Simulation summary

## Ta2NbCN2 (Imm2), biaxial ε∥ = +2%, (001) plane
PBE results
lattice parameter a: 5.988 Å
unit-cell parameter b: 9.416 Å
unit-cell parameter c: 5.148 Å
volumetric mass density: 11.32 g/cc
average nearest-neighbor distance: 2.108 Å
distance from carbon to the closest atom in its first coordination shell: 2.081 Å